compound & symmetry & system & functional & remark & highest zone-center phonon frequency [cm-1] \\
\hline
antiperovskite Sc3InN & Pm-3m, no. 221 & [110] axis strained by -3.6%, remaining dimensions unchanged & PET-OMat-S (machine-learned potential) & without LO-TO splitting & 517 \\
CdTlSbTe & R3m, no. 160 & - & PET-OMat-S (machine-learned potential) & without LO-TO splitting & 140 \\
B19 VPt & - & +1.6% uniaxial strain parallel to [010] & GGA-PBEsol & without LO-TO splitting & 263 \\
HgZn5S4Te2 & Cm, no. 8 & - & PET-MAD-S 1.6 (machine-learned potential) & without LO-TO splitting & 314 \\
Cu4P & I4/m & on the lattice of Cu4As & HSE12 & without LO-TO splitting & 183 \\
MnNiO2 & Cmmm, no. 65 & at p = 8 GPa & r²SCAN & without LO-TO splitting & 536 \\
BaMnO2 & Cmcm & - & r²SCAN & without LO-TO splitting & 538 \\
HfSn2 & Cmcm, no. 63 & -2.25% biaxial strain parallel to (001), zero out-of-plane strain & GGA-PBEsol & without LO-TO splitting & 191 \\
InGaBSb3 & Cm, no. 8 & - & PET-MAD-S 1.6 (machine-learned potential) & without LO-TO splitting & 529 \\
CuZr2Sb3 & P-4m2, no. 115 & - & r²SCAN & without LO-TO splitting & 205 \\
NiPt5Fe2 & I4/mmm, no. 139 & ε_biax = -1.2% in the (001) plane & r²SCAN & without LO-TO splitting & 233 \\
CuHf2As3 & P-4m2, no. 115 & - & PET-OMat-S (machine-learned potential) & without LO-TO splitting & 196 \\
Heusler TiPd2In & - & - & GGA-PBEsol & without LO-TO splitting & 186 \\
Ta2NbSi3C6 & P3m1 & - & MACE-MPA-0 (machine-learned potential) & without LO-TO splitting & 694 \\
Mo2W2Se7S & Cm & - & PET-MAD-S 1.6+D3(BJ) (machine-learned potential) & without LO-TO splitting & 398 \\
CsRbSr2Bi2 & P4mm, no. 99 & - & PET-MAD-S 1.6 (machine-learned potential) & without LO-TO splitting & 129 \\
CaCu4As2 & R-3m, no. 166 & - & PET-OMAD-S (machine-learned potential) & without LO-TO splitting & 215 \\
CoNiCuSn2 & P3m1, no. 156 & cell parameters taken from CoNiCuAl2 & HSE & without LO-TO splitting & 366 \\
gallium tantalate (GaTaO4) & Cmmm, no. 65 & - & GGA-PBEsol & without LO-TO splitting & 818 \\
TaVSn2 & I4mm & at 2 GPa & PET-OMAD-S (machine-learned potential) & without LO-TO splitting & 240 \\
Ti2NiAg & P4mm, no. 99 & - & PET-OMat-S (machine-learned potential) & without LO-TO splitting & 289 \\
Pd2CuSn & I4/mmm, no. 139 & ε_biax = -3% in the (010) plane & GGA-PBEsol & without LO-TO splitting & 208 \\
Ga3Al3P2Sb4 & P3m1, no. 156 & - & GGA-PBEsol & without LO-TO splitting & 413 \\
B19 WIr & - & ε_biax = -1.5% in the (010) plane & vdW-DF2 & without LO-TO splitting & 178 \\